Task: estimate the EAM (force field) result for Ni2CuPtFe (space group No. 8) (R3m-type order, 20% pairs of dissimilar atoms).
Answer: energy relative to the Pm order with 47% unlike pairs 1.488 meV/atom